First-principles data

According to HSE06 hybrid DFT, a Hf substitutional on Al neighboring a Li substitutional on Al in AlN (charge +1, spin 1, about Cs symmetry, nucleus: N with 3 Al at 1.89 to 1.91 Å and 1 Li at 2.14 Å, with the most spin, mean of 2 alike) has a ¹⁴N Fermi contact hyperfine constant of 9.83 MHz, a dipolar hyperfine coupling T of ¹⁴N (A∥ = A_iso + 2T) of 17.8 MHz, a ¹⁴N nuclear quadrupole coupling constant of 5.70 MHz, an electric field gradient asymmetry parameter of 0.01, a Voronoi atomic spin population ρ of 0.762 electrons and a site-projected net spin of s character (PAW sphere) of 0.017 electrons.